tetragonal SrPt2GeSi in P4/nmm / r2SCAN / shear modulus: 31.5 GPa / Young's modulus: 86.3 GPa / Poisson ratio: 0.37 / density: 10.1 g/cm³ / hydrostatic bulk modulus: 112 GPa / universal anisotropy index: 5.0
monoclinic K2CdSb2 in C2/m / r2SCAN+rVV10 / states at the Fermi level: 0.054 per eV per atom
tetragonal CuAu4 in I4/mmm / r2SCAN / plasma frequency: 8.43 eV / rms Fermi velocity: 12.7 ×10⁵ m/s / resistivity times mean free path: 9.00 ×10⁻¹⁶ Ω m² / lowest plasma frequency: 8.43 eV / highest plasma frequency: 8.45 eV / resistivity times mean free path along best axis: 8.87 ×10⁻¹⁶ Ω m²
tetragonal CrPd15Zn4 in P4/mmm / r2SCAN / magnetic moment: 0.0 μB/atom